DFT results

| Formula | Space group | System | Method | Remark | Result | lab value |
|---|---|---|---|---|---|---|
| baryte (BaO4S) | - | (1 0 0) surface plane, 8.8 Å film | r²SCAN | - | surface energy 0.6 J/m2 | - |
| monoclinic MoS2Se2Ta | P2/m | 2D slab, 1 layer | HSE06+D3(BJ) | doubtful: it includes the strain energy of another functional's geometry | formation energy -0.8 eV/atom | - |
| orthorhombic NbTa11 | Cmmm | (0 1 0) surface plane, 7.0 Å film | r2SCAN+SOC | doubtful: it includes the strain energy of another functional's geometry | surface energy 2.6 J/m2 | - |
| tetragonal CuPd2Sc | I4/mmm | - | MACE-MPA-0 (machine-learned potential) | - | volume 16 Å³/atom | - |
| tetragonal NiPt | I4_1/amd | - | r²SCAN | - | calculated band gap 0.0 eV | Pt0.5Ni0.5 (alloy, disordered fcc, Fm-3m): band gap = 0 eV (a metal, no gap) |
| cubic BaO6SeSrZn | F-43m | - | r²SCAN | - | volume 12 Å³/atom | - |
| monoclinic AlRbS2 | C2 | - | GGA-PBEsol | - | bulk modulus 16 GPa | - |
| tetragonal FeNi5 | P4/mmm | (1 1 0) surface plane, 5.2 Å film | LDA | doubtful: it includes the strain energy of another functional's geometry | surface energy 3.2 J/m2 | - |
| cubic AsBr6Fr2Na | Fm-3m | (1 1 0) surface plane, 15.6 Å film | GGA-PBEsol | - | calculated band gap 2.5 eV | - |
| cubic MoNi7 | Fm-3m | neutral point defect V_Mo, 32-atom cell, Ni-rich | SevenNet-0 (machine-learned potential) | - | formation energy 1.6 eV | - |
| Hf2Zr2MoC5 | R3m | neutral C vacancy (site 4 of 5), 30-atom cell, from the pure elements | r²SCAN | - | formation energy -0.4 eV | - |
| orthorhombic GePtTe | Pca2_1 | neutral point defect V_Te, 24-atom cell, from the pure elements | GGA-PBEsol | - | formation energy 2.3 eV | - |